DFT results

MgCo2IrC (P4/mmm) by r2SCAN meta-GGA -> reflectance (λ = 450 nm) 46 %, reflectance (λ = 550 nm) 56 %, reflectance (λ = 633 nm) 59 %, reflectance (λ = 650 nm) 58 %